| Crystal | Functional | Remark | Result |
|---|---|---|---|
| GaSb₀.₈₁₂₅As₀.₁₈₇₅/GaSb heterostructure, strained to GaSb (001) | HSE06 + spin-orbit coupling | - | electron barrier from the first layer into the second 0.244 eV; hole barrier from the first layer into the second -0.026 eV; calculated first layer's gap 0.371 eV; calculated second layer's gap 0.589 eV |
| SiO₂ (100) (P4₃2₁2) deposited on trigonal Ge₂Sb₂Te₅ (0001) | r2SCAN+rVV10 | - | work of separation 0.52 J/m²; shortest distance across 2.17 Å; interface dipole 1.49 eV |
| In₀.₃₇₅Ga₀.₆₂₅As₀.₂₅P₀.₇₅/AlAs heterostructure, strained to GaAs (001) | HSE06 + spin-orbit coupling | - | electron barrier from the first layer into the second 0.022 eV; hole barrier from the first layer into the second 0.252 eV; calculated first layer's gap 1.698 eV; calculated second layer's gap 1.971 eV |
| F-43m SiGe(110) on I-42d CuInS2(110) | HSE06 | not checked against measurements | valence offset (film less substrate) 0.93 eV; conduction offset (film less substrate) 0.76 eV |